DFT results

Ca2FeNiO6 (No. 123) / DFT (PBEsol) / enthalpy of formation -1.9 eV/atom
AgCuS (No. 63), under uniaxial strain of +1.2% in the [100] direction / DFT (PBEsol) / strain energy per atom 0.516 meV atom⁻¹ / longitudinal stress in uniaxial tension (+) or compression (−) 0.838 GPa
Br6Cs2HgIn (No. 225), at 1.5 gigapascals / DFT (PBE) / density of electronic states g(E) within roughly 0.2 eV on either side of the Fermi level 0.099 states/eV per atom
ordered InP0.5As0.5 (No. 115), under uniaxial strain of +1.5% in the [001] direction / DFT-LDA / strain energy per atom 0.994 meV atom⁻¹ / longitudinal stress in uniaxial tension (+) or compression (−) 0.830 GPa